formula	symmetry	system	functional	remark	result
reaction Ru(C2H5)Cp(CO)2* → RuCp(CO)2* + C2H5* on Ru(10-11)	-	-	rev-vdW-DF2	this method puts whole depositions too far uphill	reaction energy E_rxn, non-interacting separate adsorbates -1.25 eV
amorphous 1:1:2 indium-gallium-zinc oxide	-	H atom (of a hydroxyl; nearest O at 0.967 and 2.50 Å; its O has Zn at 1.99 Å (which has 4 O), In at 2.27 Å (6 O), In at 2.36 Å (6 O)) at interstitial H (charge +1; as a hydroxyl; nearest metals Zn at 2.4 Å, In at 2.6 Å, In at 2.7 Å, Zn at 2.9 Å and Zn at 3.0 Å)	LAK on r2SCAN geometries	such values missed their lab check, which had only other elements; a learned potential made the glass	²H quadrupolar coupling constant (C_Q) 0.301 MHz; ηQ 0.01
zirconium boride (ZrB2)	P6/mmm, No. 191	AlB2-type phase, stretched in the [2-1-10] direction under uniaxial stress conditions	DFT-r2SCAN	past the first instability in r2SCAN	d_min(B–B) at peak stress (neighbor pairs of the unstrained lattice) 1.72 Å; length of the longest original B–B bond at the stress maximum 2.22 Å; min. Zr-B distance at max. stress (neighbors defined at zero strain) 2.51 Å; maximum Zr–B bond length at peak stress (bonds as defined in the unstrained crystal) 2.74 Å
baddeleyite-type hafnium(IV) oxide	-	C–Ca defect pair (CO–CaHf), most stable configuration of each charge state	DFT-HSE06	the pair may not be bound; the supercell may bias an open shell's anisotropy; not checked against measurements	min eig(Pij), elastic dipole tensor, q = -3, EF − E_VBM = 0 (positive for expansion) 13.5 eV; P2 (principal elastic dipole components ordered P1 ≤ P2 ≤ P3, positive = expansive), q = -3, EF = E_VBM 20.9 eV; highest elastic dipole principal value for the defect with charge -3, Fermi level at the top of the valence band (expansion positive) 29.3 eV
gaseous Ta(CH3NCH2)(N(CH3)2)4	-	-	ωB97X-D3(BJ)	-	dipole moment 1.59 D
Si3Ge (P-4m2) doped with boron to 3.8×10²⁰ cm⁻³ (1.04% of the silicon sites)	-	ordered alloy, neutral dopants repeated periodically, site with 4 Si neighbors, r2SCAN lattice constants of the undoped host, site symmetry -42m, SOC neglected	TASK on r2SCAN geometries	not checked against measurements; another form is close in energy, and other methods may prefer it	conduction valley energy at k = 0.33·Z (from Γ) relative to the CBM in the undoped host 0.254 eV; change in the conduction valley energy at 0.33 of the Γ→Z path relative to the band edge due to doping 0.020 eV
second intermediate in the aqueous cleavage of the Si-N bond of Si(OH)-NH at a corner of the cage Si4(NH)6, whose other corners bear H (a cluster model of silicon nitride) by H3PO4	-	3 further explicit waters, etchant at 1 mol/L, associative path; at this point: adduct	ωB97M-V/SMD//B3LYP-D4	-	Wiberg bond index of the Si–N bond to the leaving group 0.77; intrinsic atomic orbital partial charge on the central silicon atom 1.76 e; intrinsic atomic orbital (IAO) charge of the departing nitrogen -1.19 e
bilayer of BiTeI (I-Bi-Te from the bottom) on BiTeI (Te-Bi-I from the bottom) midway between AbC AcB and AbC BaC stacking	-	stacking written from the bottom layer up, anion sites capitalized	optB86b-vdW	not checked against measurements; sensitive to the choice of valence shells	total energy relative to the AbC AcB stacking 17.92 meV per unit cell; vdW gap d_vdW (atomic plane to atomic plane) 3.423 Å
Sc-Al compound ScAl	Pm-3m, No. 221	freestanding NW (wire axis ∥ [111], D = 1 nm), 24-atom Al12Sc12 repeat unit	DFT-r2SCAN	partly reconstructed from the ideal cut; magnetic here, unlike the bulk, perhaps spuriously	largest local magnetic moment on any atom 0.45 Bohr magnetons; lowest site magnetic moment (largest moment taken as positive) -0.13 Bohr magnetons; net magnetic moment per 24-atom cell (sum of atomic moments) 2.37 Bohr magnetons
isolated Ir adatom at the A-type step (square microfacet) of Ni(111)	-	-	r2SCAN+rVV10	this method missed its lab check on metal adatoms	adsorption energy at the base of the step, with respect to an isolated atom (negative means binding) -6.611 eV
reaction Ti(N(CH3)2)3(Cp)* → Ti(N(CH3)2)3* + (Cp)* on Si/Ti-terminated C54-TiSi2(131) (axes a < b < c)	-	-	harmonic transition-state theory on RPBE//rev-vdW-DF2	an adsorbate's ring lies on the surface, and has nearly left its metal; the reactant is unbound in this method, so this means little	log10 of the rate constant of the forward reaction in s⁻¹ at 200 °C 10.8; log10 of the rate constant of the forward reaction in s⁻¹ at 300 °C 11.1; log10 of the rate constant of the forward reaction in s⁻¹ at 400 °C 11.3
the aqueous equilibrium [Zn(H2O)6]²⁺ + C7H3NO4²⁻ ⇌ [Zn(C7H3NO4)(H2O)3] + 3 H2O	-	ligand, in any protonation state: dipicolinate	ωB97M-V/SMD//B3LYP-D4 with 12 explicit outer waters	this method missed its lab check; the method's mean absolute error on like measurements is 2.5 log units; a structure keeps a stray imaginary mode	log₁₀ K_bind (25 °C) 11.2; ΔG° of reaction at 25 °C -64.1 kJ mol⁻¹
(101) face of α-cristobalite SiO2 carrying 4.9 Si-CH3 per nm²	-	etch step (*O)3Si(CH3) + HF(g) + H2O(g) → (*O)3SiF + CH4(g) + H2O(g) (HF replacing CH3, with H2O as the proton's relay), A_cell = 1.63 nm²	HSE06-D3(BJ)//r2SCAN+rVV10 with a ωB97M-V cluster correction	not checked against measurements	pre-reaction coadsorption energy of the two molecules (negative values indicate binding) -0.81 eV; E_rxn (non-interacting products minus non-interacting reactants) -1.57 eV; ΔE (separated reactants → adsorbed products) -1.96 eV; energy to remove the two co-adsorbed product molecules to the gas phase 0.39 eV
oxidation of the Si–H bond of SiH3-H in aqueous H2O2/HF solution	-	+3 explicit H2O, [etchant] = 1 mol/L, preassociated, alternative to the lowest path, stepwise oxidation	DLPNO-CCSD(T)/CBS//B3LYP-D4 plus ωB97M-V/SMD solvation	this method missed its lab check	ΔG‡(25 °C, largest rise from reactants or any earlier minimum) 142.2 kJ mol⁻¹
initially clean InP(110) after adsorption of 2.7 I atoms per nm²	-	removal of one surface atom as PI3(g), 1.47 nm² slab cell	r2SCAN+rVV10	not checked against measurements; a rebuilt layer, which a real surface needn't reach; an upper bound	minimum removal energy over the sites sampled, any ligands coming from the surface 4.93 eV
W(C2H4)Br* dissociation into WBr* and C2H4* on W(110)	-	-	RPBE//rev-vdW-DF2	this method puts whole depositions too far uphill	reaction energy E_rxn, non-interacting separate adsorbates 0.11 eV
amorphous In-Ga-Zn oxide (In:Ga:Zn = 3:2:1)	-	O atom (bonded to 2 In and 2 Ga; 3.62 Å from the defect) at an O vacancy (charge +2; the missing O was bonded to 3 In and 1 Zn; nearest metals In at 2.3 Å, In at 2.3 Å, Zn at 2.5 Å, In at 2.5 Å and Ga at 3.4 Å)	DFT-r2SCAN	not checked against measurements; a learned potential made the glass; includes a lasting rearrangement of the glass; without the cell's charged background, about 0.2 eV higher per unit of positive charge; with the core hole its sign may differ	initial-state contribution to the O 1s binding energy shift from the average over O atoms in the defect-free film 0.10 eV; initial-state chemical shift of the O 1s XPS binding energy from the same atom's defect-free value -0.01 eV
O vacancy complexed with NH near the o-Hf0.5Zr0.5O2(100)/a-Al2O3 heterointerface	-	within non-crystalline Al2O3, 0.0 Å from interface no. 1	DFT-HSE06	one site in one model; the passivant doesn't stay bonded at the defect	net spin magnetic moment in charge state +2 0.00 Bohr magnetons
wurtzite aluminium nitride	P6_3mc, No. 186	S–Sc defect pair (SN–ScAl), charge 0, spin 1/2, about Cs symmetry, nucleus: Al with 4 N at 1.84 to 1.91 Å, 3.1 Å from the atom with the most spin, mean of 2 alike	PBEsol on HSE06 geometries	-	spin-up minus spin-down electron count in the atom's Voronoi cell 0.037 electrons
amorphous 1:2:1 indium-gallium-zinc oxide	-	O atom (neighbours Ga at 1.83 Å (which has 3 O), Ga at 1.85 Å (5 O), Ga at 1.89 Å (5 O); 2.56 Å from the defect) at an O vacancy holding two H (charge 0; as two H on metals; the missing O was bonded to 2 Ga and 1 Zn; nearest metals Zn at 1.7 Å, Ga at 1.9 Å, Ga at 2.1 Å, Ga at 3.1 Å and Zn at 3.3 Å)	LAK ΔSCF on r2SCAN geometries	not checked against measurements; a learned potential made the glass	oxygen 1s core-level binding energy minus its mean value in the film without defects 0.27 eV
the reaction TiI2* → TiI* + I* on Si/Ti-terminated Ti5Si3(0001)	-	-	RPBE//rev-vdW-DF2	-	activation energy from the adsorbed reactant 0.08 eV
hafnium zirconate (HfZrO4)	Pc, No. 7	Sc–H defect pair (Sc_Hf–H_i), polar orthorhombic phase, Hf and Zr in alternate (001) planes, charge +1, spin 1/2, about C1 symmetry, nucleus: O with 2 Zr at 2.04 to 2.14 Å and 1 Hf at 2.15 Å, 2.77 Å from the atom with the most spin	r2SCAN on HSE06 geometries	-	CQ(¹⁷O) 2.03 MHz; spin-up minus spin-down electron count in the atom's Voronoi cell 0.025 electrons
α-Al2O3(0001) hydroxylated to 15.3 bridging OH/nm²	-	reaction O-Si(OEt)3* + H2O → O-Si(OH)(OEt)2* + EtOH (co-reactant's ligand exchange; following O-H* + Si(OEt)4 → O-Si(OEt)3* + EtOH; the grafted Si is bonded to one O of the surface), A_cell = 1.37 nm²	r2SCAN+rVV10	-	saddle-point distance R(Si···O) of the bond formed in the reaction 1.85 Å; H-O distance at the transition state (a bond that the reaction forms, shorter of two) 1.02 Å; H-O distance at the transition state (a bond that the reaction forms, longer of two) 2.41 Å; transition-state O-H bond length, shorter of the two bonds broken 0.98 Å; interatomic O-H distance at the TS for the longer of two bonds that break 1.59 Å; saddle-point distance R(Si···O) of the bond broken in the reaction 1.70 Å
a free-standing (001) film of 6 cation layers cut from polar orthorhombic (Pca21) ZrO2	-	polar axis c, at -1.5% biaxial strain, bare, faces named by its polarization as cut	PBEsol on r2SCAN+rVV10 geometries	not checked against measurements; the film left that phase as it relaxed, and what it became depends on the search	surface excess energy per unit area, averaged over both sides and referenced to the equally strained crystal 1.333 J m-2
unsupported w-AlN(0001) film (P6_3mc, 7 cation layers)	-	p(2×2), +P face capped with 3 OH⁻ and −P face with 3 H⁺, 1 Ga on Al sites per 33 Å², dopants in the top cation layer of the −P face	LDA on r2SCAN+rVV10 geometries	not checked against measurements	solution energy (taking up wurtzite GaN and giving off wurtzite AlN) -0.074 eV per Ga
gas-phase abstraction Hf(N(CH3)2)3Cp + H → Hf(CH3NCH2)(N(CH3)2)2Cp + H2	-	-	transition-state theory with Eckart tunneling on PBE0-D3(BJ)//ωB97X-D3(BJ)	not checked against measurements	common logarithm of the high-pressure limiting rate coefficient in cm³ molecule⁻¹ s⁻¹ at 100 °C -10.4; common logarithm of the high-pressure limiting rate coefficient in cm³ molecule⁻¹ s⁻¹ at 200 °C -10.5; common logarithm of the high-pressure limiting rate coefficient in cm³ molecule⁻¹ s⁻¹ at 300 °C -10.5; common logarithm of the high-pressure limiting rate coefficient in cm³ molecule⁻¹ s⁻¹ at 400 °C -10.4
adsorbate-free Y2O3(111) (bixbyite)	-	reaction YCl3(N2H4)2* + 3 H* (on O) → Y vacancy holding 3 H + YCl3(N2H4)2(g) at a top Y atom (originally bonded to 5 O), 1.94 nm² slab cell	HSE06-D3(BJ)//r2SCAN+rVV10	not checked against measurements; a state may be metastable	etch product desorption energy 6.46 eV
gas-phase oxidative addition TaHCp2 + CH4 → TaH2(CH3)Cp2	-	-	PW6B95-D3(BJ) on a saddle from the learned potential OrbMol-v2	not checked against measurements; DFT didn't confirm this saddle; strong spin-orbit coupling is left out	transition-state electronic energy relative to the separated reactants, triplet path 304.7 kJ mol⁻¹
dissociation of adsorbed MoO2I2 into adsorbed MoO2I and I on I-precovered Mo(321) (5.4 I atoms per nm²)	-	slab cell with a surface area of 1.11 nm²	optB88-vdW//rev-vdW-DF2	the same calculation in rev-vdW-DF2 missed its lab check on clean surfaces' barriers; the layer rearranges into a higher form than its reference, and a lower one may exist; the saddle has no imaginary mode on a rigid slab	activation energy from the adsorbed reactant 1.41 eV
rutile tin(IV) oxide	-	Zn-for-Sn substitution (ZnSn), charge -1, spin 1/2, about Cs symmetry, nucleus: Sn with 6 O at 2.00 to 2.13 Å, 2.13 Å from the atom with the most spin	DD-PBE0 on HSE06 geometries	-	spin-up minus spin-down electron count in the atom's Voronoi cell -0.006 electrons
thermal ALD of CuAl2 on Al/Cu-terminated θ-CuAl2(101) from [Cu(iPr-amd)]2, then Al(CH3)3	-	doses: 10 Pa for 2 s then 100 Pa for 10 s, with 5 s purges, iPr-amd: N,N'-diisopropylacetamidinate	a mean-field microkinetic model on r2SCAN+rVV10//rev-vdW-DF2 (worse than guessing on published processes)	this model missed its lab check; growth from the precursor alone may be false; the precursor already loosens a ligand as it lands; the model has no sink for the precursor's carbon, so any that stays limits growth; saturation is unsure, as dense layers rebuild the surface; unlimited, CVD-like growth from an endless supply of gas, off the film's composition, with solid C favoured; the amount may depend on the film's assumed reach; the co-reactant alone keeps depositing its own metal	net Al growth per cycle at 300 °C 120 atoms/nm²; net Cu growth per cycle at 300 °C 140 atoms/nm²
otherwise clean InN(10-10)	-	reaction Al(CH3)3(g) + NH2* → NH(Al(CH3)2)* + CH4(g) (exchange with a surface group; the two bonds swap partners) at a surface In atom, a neighbouring N bears H, 1.61 nm² cell	RPBE//r2SCAN+rVV10	not checked against measurements; the surface rearranged as it relaxed	E_ads of the unreacted molecule (negative = bound) -1.26 eV; reaction energy with both reactants and products at infinite separation -1.65 eV; ΔE_rxn from the separated reactants to the adsorbed products, prior to desorption -1.55 eV; desorption energy of the gaseous product -0.10 eV